r²SCAN with HSE06's shift run on amorphous S0.41Sb0.31As0.18Se0.1 (remark: a learned potential made the glass) finished: refractive index at a wavelength of 1550 nm = 3.018